| formula | space group | functional | density [g/cm³] | energy relative to competing phases [meV per atom] |
|---|---|---|---|---|
| Cs2RbCuWTeS4 | P21/m | r2SCAN+rVV10 | 4.13 | 49 |